Calculated properties

M'-type TaYO₄, Y vacancy (v_Y) diffusion, ion charge: 3, path: the easiest | r2SCAN on a learned potential's paths | migration energy barrier 2.51 eV
GeO₂, Ge vacancy (v_Ge) diffusion, rutile, net charge -4 | RPA+ on HSE06's orbitals (remark: not checked against measurements) | migration energy for a next-nearest-neighbour jump of 3.43 Å 3.07 eV
Si₂N₂O, Fᵢ migration, orthorhombic, singly negative | HSE06 (remark: this method missed its lab check) | activation energy for migration along [0 0 1] 0.95 eV
TiN [Fm3̄m, no. 225], diffusion of Ti-site Pd via Ti vacancies, rock-salt | r2SCAN | Em (3D) 2.92 eV | energy of the highest-lying transition state in which the impurity atom moves 0.43 eV
HfO₂ [P2₁/c, no. 14], diffusion of Hf-site Sc via Hf vacancies, monoclinic, net charge -5 | HSE06 (remark: The guest and the vacancy have formal charges of one sign, so they may repel, and be kept together only by the definition) | migration barrier Em in the [0 0 1] direction 2.42 eV | energy of the highest-lying transition state in which the impurity atom moves 2.39 eV
ZrO₂, Asᵢ migration, monoclinic, singly negative | RPA+ on r2SCAN's orbitals (remark: this method missed its lab check) | Em in the (1 0 0) plane 1.86 eV
ZrN [Fm3̄m, no. 225], diffusion of N-site S via N vacancies, rock-salt | r2SCAN | Em (3D) 3.88 eV | energy of the highest-lying transition state in which the impurity atom moves 3.88 eV
LuLaO₃ [Pnma, no. 62], O vacancy (v_O) diffusion, ion charge: -2, path: the easiest | r2SCAN on a learned potential's paths | migration energy barrier 0.52 eV
ZnGaInO₄ [P2/m, no. 10], Fᵢ migration, ordered crystalline, singly negative | r2SCAN | migration barrier Em in the [0 1 0] direction 0.99 eV | Em in the (0 0 1) plane (upper bound) 1.22 eV | activation barrier for 3D migration (upper bound) 2.54 eV
La2O3 [P-3m1], He migration by the interstitial mechanism, hexagonal, charge 0 | r2SCAN (remark: The lowest form's or the saddle's largest moves, in the smaller cell and then in HSE06, add up to over 0.8 Å, so HSE06's value is less sure) | Em in the (0 0 1) plane 1.17 eV | activation barrier for 3D migration (upper bound) 1.76 eV
stannite SnCdCu₂S₄ [I4̄2m, no. 121], Cu vacancy (v_Cu) diffusion, ion charge: 1, path: the easiest | r2SCAN on a learned potential's paths | migration energy barrier 1.16 eV
MgO [Fm3̄m, no. 225], Crᵢ migration, rock-salt, singly positive, unpaired electrons: 5 | r2SCAN | Em (3D) 0.43 eV